* splitting of surface-bound CCCC into 2 surface-bound C2 fragments on aluminum-terminated Al3Ta(110): RPBE//rev-vdW-DF2 E_a from the adsorbed reactant 0.73 eV